Formula	Space group	System	Theory	Result	experimental value
scandium digermanide	Cmcm, #63	-	DFT-r2SCAN	calculated density 5.72 g cm⁻³; decomposition energy (negative if stable) 20 meV atom⁻¹; E_coh per atom 4.50 eV per atom; DOS at the Fermi level 0.37 per eV per atom	-
α-magnesium antimonide	-	-	r²SCAN+rVV10	calculated density 4.05 g cm⁻³; decomposition energy (negative if stable) 7 meV atom⁻¹; E_coh per atom 2.69 eV per atom	density = 4.088 g/cm³ (298 K)
Ti₄VB₂S₂	Cmce, #64	-	DFT-PBEsol	calculated density 4.98 g cm⁻³; decomposition energy (negative if stable) 58 meV atom⁻¹; DOS at the Fermi level 0.57 per eV per atom	-
LiBiTe₂	I4₁/amd, #141	-	r²SCAN+rVV10	calculated density 6.61 g cm⁻³; decomposition energy (negative if stable) 47 meV atom⁻¹; E_coh per atom 2.86 eV per atom	-
DyCuSi	P63/mmc	-	DFT-r2SCAN	calculated density 7.65 g cm⁻³; decomposition energy (negative if stable) -67 meV atom⁻¹; DOS at the Fermi level 0.37 per eV per atom	-
B₆Sb	R-3m, #166	-	r²SCAN+rVV10	calculated density 4.31 g cm⁻³; decomposition energy (negative if stable) -1 meV atom⁻¹; E_coh per atom 5.80 eV per atom	-
TaFe₂Ru₉Ga₂Al₄	C2/m, #12	-	DFT-r2SCAN	calculated density 9.91 g cm⁻³; decomposition energy (negative if stable) 16 meV atom⁻¹; E_coh per atom 5.73 eV per atom; DOS at the Fermi level 0.66 per eV per atom	-
hafnium	Im-3m, #229	spin polarization neglected	DFT-r2SCAN	calculated density 13.44 g cm⁻³; E_coh per atom 6.22 eV per atom; DOS at the Fermi level 1.782 per eV per atom	Hf (P63/mmc): cohesive energy = 612.7 kJ/mol; Hf (bcc, Im-3m): density = 12.61 g/cm³ (2273 K)
W₃Si₄O₈S₆	P-62m, #189	-	r²SCAN+rVV10	calculated density 4.88 g cm⁻³; decomposition energy (negative if stable) 42 meV atom⁻¹; E_coh per atom 6.18 eV per atom	-
Cu2BeO2	I4/mmm	-	DFT-r2SCAN	calculated density 4.32 g cm⁻³; decomposition energy (negative if stable) 129 meV atom⁻¹	-
OsBeGe	Fdd2	-	DFT-r2SCAN	calculated density 12.33 g cm⁻³; decomposition energy (negative if stable) 12 meV atom⁻¹; E_coh per atom 5.45 eV per atom	-
LuB₃O₆	Cc, #9	-	DFT-r2SCAN	calculated density 4.68 g cm⁻³; decomposition energy (negative if stable) 71 meV atom⁻¹; E_coh per atom 6.84 eV per atom	-